1. Ga5CoSm in #123: r2SCAN (remark: not the ground state) N(E) within ~0.4 eV of EF 0.693 states/eV per atom, spin polarisation in the vicinity of the Fermi level 55.99 %, largest atomic spin magnetic moment 5.192 μ_B
2. Nb3V2N5 in Cm: rSCAN N(E) within ~0.4 eV of EF 0.185 states/eV per atom
3. ZnAg2Sr in #166, neutral C in an interstitial position (C_i), 32 atoms per supercell: r2SCAN N(E) within ~0.4 eV of EF 0.426 states/eV per atom
4. Au3YCa2 in #12: HSE06 N(E) within ~0.4 eV of EF 0.525 states/eV per atom